Computed values

non-crystalline In–Ga–Zn oxide with [In]:[Ga]:[Zn] = 1:1:4, Zn atom (bonded to 4 O and 1 H; to 4 O without the defect; 2.04 Å from the defect) at an O vacancy with one H 4.2 Å away (charge -1; as H on metal; the missing O was bonded to 1 In and 3 Zn; the metals nearest to the vacant site are Ga at 1.5 Å, In at 1.8 Å, Zn at 2.5 Å, Zn at 2.6 Å and Zn at 3.3 Å) by HSE06 on r2SCAN geometries (remark: such values missed their lab check; a learned potential made the glass; metals trap two of the electrons, and in HSE06 such forms are almost never as stable as charge +1) => quadrupole coupling C_Q of ⁶⁷Zn 19.5 MHz
a-In-Zn-O (cation ratio In:Zn = 1:2), Zn atom (bonded to 4 O; 3.31 Å from the defect) at an O vacancy with one H 2.9 Å away (charge -1; as H on metal; the missing O was bonded to 4 Zn; the metals nearest to the vacant site are Zn at 1.5 Å, Zn at 1.6 Å, Zn at 1.8 Å, Zn at 2.3 Å and Zn at 3.2 Å) by r²SCAN (remark: such values missed their lab check; a learned potential made the glass; it may ionize in a larger cell; metals trap two of the electrons, and in HSE06 such forms are almost never as stable as charge +1) => quadrupole coupling C_Q of ⁶⁷Zn 22.8 MHz, field-gradient asymmetry η 0.48
amorphous phase of InGaZnO4 (3 K/ps quench), Zn atom (neighbours O at 1.94, 1.99, 2.00 and 2.02 Å; nearest metal Zn at 3.04 Å; 2.17 Å from the defect) at an O vacancy (charge +2; the missing O was bonded to 2 Ga and 2 Zn; nearest metals Ga at 2.1 Å, Zn at 2.2 Å, Zn at 2.3 Å, Ga at 2.4 Å and In at 3.4 Å) by LAK on r2SCAN geometries (remark: such values missed their lab check; a learned potential made the glass) => quadrupole coupling C_Q of ⁶⁷Zn 23.2 MHz, field-gradient asymmetry η 0.25
a-Ga-Zn-O (cation ratio Ga:Zn = 1:5), Zn atom (bonded to 4 O; 2.55 Å from the defect) at interstitial H (charge +1; as a hydroxyl; nearest metals Zn at 2.5 Å, Zn at 2.6 Å, Zn at 2.6 Å, Zn at 2.7 Å and Zn at 2.7 Å) by HSE06 on r2SCAN geometries (remark: such values missed their lab check; a learned potential made the glass; includes a lasting rearrangement of the glass) => quadrupole coupling C_Q of ⁶⁷Zn 37.5 MHz
a-Ga-Zn-O (cation ratio Ga:Zn = 1:2), Zn atom (bonded to 3 O; to 4 O without the defect; 2.18 Å from the defect) at an O vacancy (charge 0; the missing O was bonded to 1 Ga and 3 Zn; nearest metals Zn at 1.5 Å, Ga at 1.7 Å, Zn at 2.2 Å, Zn at 2.2 Å and Zn at 3.3 Å) by HSE06 on r2SCAN geometries (remark: such values missed their lab check; a learned potential made the glass) => quadrupole coupling C_Q of ⁶⁷Zn 29.2 MHz
a-Ga-Zn-O (cation ratio Ga:Zn = 1:1), Zn atom (neighbours O at 1.86, 1.90, 1.99 and 2.21 Å; nearest metal Zn at 2.68 Å; 2.4 Å from the defect) at interstitial H (charge +1; as a hydroxyl; nearest metals Zn at 2.4 Å, Zn at 2.4 Å, Zn at 2.4 Å, Zn at 2.7 Å and Ga at 2.7 Å) by LAK on r2SCAN geometries (remark: such values missed their lab check; a learned potential made the glass) => quadrupole coupling C_Q of ⁶⁷Zn 33.5 MHz, field-gradient asymmetry η 0.45
a-Ga-Zn-O (cation ratio Ga:Zn = 2:1), Zn atom (bonded to 4 O; 3.73 Å from the defect) at interstitial H (charge -1; as H on metal; nearest metals Ga at 1.6 Å, Zn at 1.8 Å, Zn at 3.0 Å, Ga at 3.4 Å and Ga at 3.4 Å) by LAK on r2SCAN geometries (remark: such values missed their lab check; a learned potential made the glass; usually not the lowest form at this charge) => quadrupole coupling C_Q of ⁶⁷Zn 15.5 MHz
non-crystalline In–Ga–Zn oxide with [In]:[Ga]:[Zn] = 1:2:1, Zn atom (bonded to 4 O; 3.82 Å from the defect) at interstitial H (charge +1; as a hydroxyl; nearest metals Ga at 2.5 Å, In at 2.7 Å, In at 3.0 Å, Zn at 3.0 Å and Ga at 3.1 Å) by LAK on r2SCAN geometries (remark: such values missed their lab check; a learned potential made the glass) => quadrupole coupling C_Q of ⁶⁷Zn -22.7 MHz
amorphous In-Zn oxide (In:Zn = 1:5), Zn atom (bonded to 3 O; to 5 O without the defect; 3.19 Å from the defect) at an O vacancy holding one H (charge +1; as H on metal; the missing O was bonded to 1 In and 3 Zn; nearest metals In at 2.0 Å, Zn at 2.1 Å, Zn at 2.3 Å, Zn at 3.1 Å and Zn at 3.2 Å) by r²SCAN (remark: such values missed their lab check; a learned potential made the glass) => quadrupole coupling C_Q of ⁶⁷Zn 53.1 MHz, field-gradient asymmetry η 0.23
a-In-Zn-O (cation ratio In:Zn = 1:3), Zn atom (neighbours O at 1.96, 2.08, 2.09 and 2.22 Å; H at 1.88 Å; nearest metal Zn at 2.96 Å; 1.88 Å from the defect) at an O vacancy holding one H (charge +1; as H on metal; the missing O was bonded to 4 Zn; nearest metals Zn at 1.9 Å, Zn at 2.0 Å, Zn at 2.0 Å, Zn at 3.0 Å and Zn at 3.5 Å) by r²SCAN (remark: such values missed their lab check; a learned potential made the glass) => quadrupole coupling C_Q of ⁶⁷Zn 13.5 MHz, field-gradient asymmetry η 0.67
non-crystalline In–Ga–Zn oxide with [In]:[Ga]:[Zn] = 2:1:3, Zn atom (bonded to 4 O at 1.98 to 2.06 Å), defect-free, quenched sample 3 by LAK on r2SCAN geometries (remark: such values missed their lab check; a learned potential made the glass) => quadrupole coupling C_Q of ⁶⁷Zn -19.4 MHz
amorphous In-Ga-Zn oxide (In:Ga:Zn = 5:1:3), Zn atom (bonded to 3 O and 1 H; to 4 O without the defect; 1.73 Å from the defect) at an O vacancy holding two H (charge 0; as two H on metals; the missing O was bonded to 2 In and 2 Zn; nearest metals In at 2.1 Å, Zn at 2.3 Å, In at 2.4 Å, Zn at 2.6 Å and Zn at 3.7 Å) by HSE06 on r2SCAN geometries (remark: such values missed their lab check; a learned potential made the glass) => quadrupole coupling C_Q of ⁶⁷Zn -38.1 MHz
amorphous In-Zn oxide (In:Zn = 2:1), Zn atom (bonded to 5 O; 3.08 Å from the defect) at an O vacancy holding one H (charge -1; as H on metal; the missing O was bonded to 4 In; nearest metals In at 2.0 Å, In at 2.2 Å, In at 2.3 Å, In at 2.6 Å and Zn at 3.5 Å) by r²SCAN (remark: such values missed their lab check; a learned potential made the glass; it may ionize in a larger cell; metals trap two of the electrons, and in HSE06 such forms are almost never as stable as charge +1) => quadrupole coupling C_Q of ⁶⁷Zn 22.8 MHz, field-gradient asymmetry η 0.24
amorphous In-Zn oxide (In:Zn = 1:1), Zn atom (bonded to 4 O at 1.92 to 2.09 Å), defect-free, quenched sample 7 by r2SCAN with semicore states (remark: such values missed their lab check; a learned potential made the glass; the sign means little, as η is near 1) => quadrupole coupling C_Q of ⁶⁷Zn -23.5 MHz
amorphous In-Ga-Zn oxide (In:Ga:Zn = 3:2:1), Zn atom (bonded to 4 O; 3.69 Å from the defect) at an O vacancy (charge +2; the missing O was bonded to 1 In and 2 Ga; nearest metals Ga at 1.9 Å, Ga at 2.1 Å, In at 2.1 Å, In at 3.3 Å and Ga at 3.5 Å) by HSE06 on r2SCAN geometries (remark: such values missed their lab check; a learned potential made the glass; includes a lasting rearrangement of the glass) => quadrupole coupling C_Q of ⁶⁷Zn 28.6 MHz